Formula  Symmetry  Case  Method  Remark  Result  experiment
delta-TaN  No. 225  -  PBE  -  mean density of states in a window of roughly ±0.4 eV centred on E_F 0.411 states/eV per atom  -
Nb1 S5 Ta1  No. 25  -  PBE  -  mean density of states in a window of roughly ±0.4 eV centred on E_F 0.350 states/eV per atom  -
Ge2 Si6 Ta1 W3  No. 12  -  PBEsol  -  mean density of states in a window of roughly ±0.4 eV centred on E_F 0.235 states/eV per atom  -
Ge8 Pd5 Pt3  No. 6  (100) in-plane biaxial strain of +0.5%  PBE  -  mean density of states in a window of roughly ±0.4 eV centred on E_F 0.314 states/eV per atom; energy relative to the unstrained structure 0.372 meV per atom; avg. in-plane stress (+ = tension) 0.805 GPa  -
cattierite (CoS2)  -  in the ferromagnetic phase  LDA  -  mean density of states in a window of roughly ±0.4 eV centred on E_F 0.774 states/eV per atom; largest atomic spin magnetic moment 0.007 μB  CoS2 (pyrite type, Pa-3): ordered moment 0.882 μB (single crystal, for Co, 20 K, unpolarised neutron diffraction)
Mo1 Re1 Te8 W2  No. 6  ε = +1.6% along [100], all other strain components zero  PBE  -  mean density of states in a window of roughly ±0.4 eV centred on E_F 0.368 states/eV per atom  -
Hf1 Nb2 O10 Zr2  No. 166  (0001) in-plane biaxial strain of +1%  vdW-DF-C09  doubtful  mean density of states in a window of roughly ±0.4 eV centred on E_F 0.516 states/eV per atom  -
Al5 In1 N5 Sb1  No. 156  (0001) in-plane biaxial strain of +2%  r2SCAN  -  mean density of states in a window of roughly ±0.4 eV centred on E_F 0.108 states/eV per atom; energy relative to the unstrained structure 10.82 meV per atom; avg. in-plane stress (+ = tension) 6.002 GPa  -